At the HSE06 on r²SCAN geometries (VASP) level, Pb replacing Si at the coherent twin interface with (111) twin plane in cubic Si (space group Fd-3m) (defect charge 0, its bulk site taken as zero) (remark: not checked against measurements) shows a site energy at 1.2 Å from the fault center (hexagonal stacking) of -0.070 eV and a site energy at 2.0 Å from the fault center (cubic stacking) of -0.012 eV.
At the r²SCAN on HSE06 geometries level, Al on Ti's site next to a vacancy of O in rutile TiO2 (space group P42/mnm) (charge 0, spin 1/2, about C1 symmetry, nucleus: Ti with 6 O at 1.91 to 2.01 Å, 3.54 Å from the atom with the most spin) shows a local spin population from Voronoi analysis of 0.034 electrons.
According to LAK on r²SCAN geometries, a Ga atom (bonded to 4 O; 3.52 Å from the defect) at an O vacancy holding two H (charge +2; as one H on metal and a hydroxyl; the missing O was bonded to 4 In; nearest metals In at 2.0 Å, In at 2.2 Å, In at 2.3 Å, In at 2.5 Å and Ga at 3.5 Å) in amorphous phase of In-Ga-Zn-O with 3:1:2 cation stoichiometry (remark: such values missed their lab check; a learned potential made the glass; includes a lasting rearrangement of the glass) has a ⁷¹Ga NMR quadrupolar coupling parameter C_Q of 25.3 MHz.
According to ωB97M-V with measured sublimation enthalpies and rev-vdW-DF2's formation energy of the solid, the reaction Ru(tmm)(CO)3(g) + 6 Al(C2H5)3(g) → RuAl6(s) + CH3C(CH2)CH3(g) + 10 C2H4(g) + 8 C2H6(g) + 3 CO(g) (tmm: trimethylenemethane) (remark: this method missed its lab check) has a reaction enthalpy at 298 K of 1.02 eV.
According to BEEF-vdW on rescaled rev-vdW-DF2 geometries, Ti in place of one Si atom 4.6 Å below the Si/Ti-terminated C54-TiSi2(131) surface (axes a < b < c) (remark: the same calculation in rev-vdW-DF2 missed its lab check on pure metals) has a formation energy of substitutional Ti on the Si site (referenced to the elemental solids) of 0.85 eV.
According to ωB97M-V//ωB97X-D3(BJ), the reaction SiFClI2(g) → SiFClI(g) + I(g) (remark: not checked against measurements) has a bond dissociation energy at 0 K of 3.07 eV.
At the optB88-vdW//rev-vdW-DF2 level, CH3N(CH)CCHN(CH2)CH2 adsorption on Ni-terminated δ-Ni2Si(100), axes ordered b < a < c (remark: the same calculation in rev-vdW-DF2 missed its lab check) shows a formation energy referenced to gas-phase CH4, NH3 and H2 of 7.41 eV.
According to optB88-vdW//rev-vdW-DF2, adsorbed SiH2Br on W(110) (remark: the same calculation in rev-vdW-DF2 missed its lab check) has a formation energy referenced to gas-phase SiH4, HBr and H2 of -3.03 eV.
According to r²SCAN with HSE06 band edges, a H_O center in rhombohedral YOF (space group R-3m) (using elemental reference phases for the atomic chemical potentials) (remark: not checked against measurements) has a formation energy with the Fermi level at midgap of 4.15 eV and a q minimizing the formation energy E_f(q) at EF = Eg/2 above the VBM of 1 e.
According to DFT-r2SCAN, Mg-for-Ga substitution with extra H near the interface of a-SiO2 capping a-InGaZnO4 (model 2) (z = 3.9 Å into amorphous InGaZnO4, with z = 0 at interface 1) (remark: one site in one model; shallow levels aren't counted) has an equilibrium trap charge state with EF at Ev of a-InGaZnO4 of 2 e and an equilibrium charge state at EF = EC in a-InGaZnO4 of 0.00 e.
At the optB88-vdW//rev-vdW-DF2 level, adsorbed NH2CH2CH2N on Al/Ni-terminated NiAl(110) (remark: the same calculation in rev-vdW-DF2 missed its lab check) shows a formation energy referenced to gas-phase NH3, CH4 and H2 of 1.11 eV.
According to B2GP-PLYP-D3(BJ)//ωB97X-D3(BJ), the gas-phase dissociative ionization e⁻ + YH(vinyl)2 → YH(vinyl) + C2H3⁺ + 2 e⁻ (remark: not checked against measurements) has a 0 K thermochemical threshold energy of 12.13 eV.
According to DFT-r2SCAN, a B_i center in wurtzite BeO has a QTAIM charge of the B atom with the defect in the +1 charge state of 0.77 e, a QTAIM charge of the B atom with the defect in the 0 charge state of 0.01 e, a QTAIM charge of the B atom with the defect in the -1 charge state of -0.69 e and a QTAIM charge of the B atom with the defect in the -3 charge state of -2.23 e.
According to harmonic transition-state theory on r²SCAN+rVV10//rev-vdW-DF2, the reaction CH3* → CH2* + H* on Al-terminated RuAl(100) precovered with 7.4 CH3 per nm² (A = 1.07 nm²) (remark: the same calculation in rev-vdW-DF2 missed its lab check on clean surfaces' barriers) has a log10 of the site-normalized backward rate constant in s⁻¹ at unit coverages, 300 °C of 1.8.
At the PBEsol ΔSCF on r²SCAN+rVV10 geometries level, a C atom (bonded to H, N and C; one of 2 alike) of intact adsorbed pyridine on fluorinated monoclinic HfO2(-111) surface (18.3 F/nm²) (at a coverage of 0.76/nm²) (remark: not checked against measurements; the surface is metastable, as it has a lower form; a bond of the surface opens) shows a core-level C 1s binding-energy shift (relative to C bonded to H, N and C in gaseous pyridine) of 0.74 eV.
At the DFT-r2SCAN level, an O atom (bonded to 2 In and 1 Ga; 3.88 Å from the defect) at interstitial H (charge +1; as a hydroxyl; nearest metals Ga at 2.3 Å, Ga at 2.5 Å, Ga at 2.6 Å, In at 2.7 Å and In at 3.5 Å) in amorphous phase of In-Ga-Zn-O with 2:2:1 cation stoichiometry (remark: not checked against measurements; a learned potential made the glass; includes a lasting rearrangement of the glass; without the cell's charged background, about 0.2 eV higher per unit of positive charge; with the core hole its sign may differ) shows an initial-state chemical shift of the O 1s binding energy from its mean in the defect-free film of -0.17 eV and an initial-state O 1s core-level binding energy shift relative to the same atom in the defect-free structure of 0.17 eV.
According to B3LYP-D4/C-PCM, the first intermediate in the aqueous cleavage of the Si-N bond of Si(NH2)(OH)2-NH2 (a cluster model of silicon nitride) by HF with H3O⁺ (3 further explicit waters, etchant at 1 mol/L, its parts already together, associative path; at this point: adduct) has a d(Si–N) for the bond to the leaving group of 1.943 Å.
At the PBEsol on HSE06 geometries level, the model's 30 Si atoms bonded to four O in the amorphous SiO2 in a stack of SiO2/Si0.75Ge0.25(110) strained to Si (remark: atoms' shifts narrowly missed their lab check; one small model of the interface; the frozen core made Si's shifts 12% too large in test molecules; includes this model's interface dipole) shows a mean initial-state Si 2p core-level shift (CLS), referenced to the average BE inside the Si0.75Ge0.25 of 1.24 eV, a lower end of the range of initial-state Si 2p binding energy shifts from the average line inside the Si0.75Ge0.25 of 0.99 eV and a maximum initial-state Si 2p binding energy shift relative to the average line inside the Si0.75Ge0.25 of 1.59 eV.
At the HISS + transition-state theory with r²SCAN prefactors level, hydrogen interstitial defect in amorphous In-Ga-Zn oxide of metal composition In:Ga:Zn = 1:1:2 (independent structural model 4 with 162 atoms) (remark: a learned potential made the glass; the activation energy is too high, to judge by measurements) shows a log10 D (cm²/s) at 100 °C, q = +1 of -22.5, a log10 D (cm²/s) at 200 °C, q = +1 of -18.0, a log10 D (cm²/s) at 300 °C, q = +1 of -15.1 and a log10 D (cm²/s) at 400 °C, q = +1 of -13.1.
According to ωB97M-V/SMD//B3LYP-D4, [GeF5]⁻ + H2O → [GeF4(OH)]⁻ + HF (in water) (in pure water, 1 M undissociated molecules, continuum solvation only) (remark: checked against only a few measurements; the continuum hydrates HF too weakly) has a Gibbs free energy change for the reaction at 25 °C of 22.4 kJ mol⁻¹ and a change in electronic energy on reaction of 29.1 kJ mol⁻¹.
At the one-shot HSE06 on r²SCAN+rVV10 orbitals and geometries level, a free-standing (0001) film of 6 cation layers cut from wurtzite (P63mc) ZnO (2×2 cell, with 2 × (Cl⁻ added on the positive face and H⁺ added on the negative face) per 36 Å² cell) (remark: not checked against measurements; rough, as the bare film leaves this phase) shows a formation energy per pair of surface charges from the clean film and HCl (negative when energetically favoured) of -3.589 eV.
According to DFT-r2SCAN, hexagonal tantalum nitride TaN (space group P-6m2) (WC-type, equibiaxial tensile strain in the (0001) plane, relaxed along the plane normal) (remark: past the first instability in r2SCAN) has an out-of-plane strain at 16% biaxial strain of -3.5 %, an out-of-plane strain at 18% biaxial strain of -3.8 %, an out-of-plane strain at 20% biaxial strain of -4.0 %, an out-of-plane strain at 22% biaxial strain of -4.3 %, an out-of-plane strain at 24% biaxial strain of -4.6 % and an out-of-plane strain at 26% biaxial strain of -4.9 %.
According to ωB97M-V//ωB97X-D3(BJ), the gas-phase ion-pair formation e⁻ + Si(NMe2)2(OEt) → Si(NMe2)(OEt)⁺ + NMe2⁻ + e⁻ (remark: not checked against measurements) has a 0 K thermochemical threshold energy of 9.28 eV.
At the B2GP-PLYP-D3(BJ)//ωB97X-D3(BJ) level, SiH2I⁻ formation by electron attachment to gas-phase SiH2ClI with loss of a neutral chlorine atom (remark: not checked against measurements) shows a 0 K thermochemical threshold energy of 2.45 eV.